Computed values

Formula & System & Method & Result \\
\hline
Mn(OH)(H2O)5⁺ (aq) & octahedral, spin multiplicity 6 & B3LYP-D4/C-PCM with no outer waters & d(O–H) of the most positively charged hydrogen 0.971 Å; ZPVE 341.2 kJ/mol; number of atoms directly bonded to the manganese atom 6 \\
aqueous [Ni(OH)3(H2O)3]⁻ & distorted octahedral, triplet & B3LYP-D4/C-PCM with no outer waters & d(O–H) of the most positively charged hydrogen 0.970 Å; ZPVE 288.6 kJ/mol; number of atoms directly bonded to the nickel atom 6 \\